Computed values

cubic AsGa (space group F$\bar{4}$3m, #216), Be replacing Ga at the As-core Frank partial of vacancy type, partial with b = 1/3⟨111⟩ bounding a (111) stacking fault, ξ ∥ ⟨110⟩, lowest-energy core of those found, 1 defect per 16.0 Å of line length / HSE06 on r2SCAN geometries (remark: not checked against measurements) / thermodynamically stable defect charge state at the core, midgap Fermi level -1 e / most stable charge state in the bulk with the Fermi level at mid-gap -1 e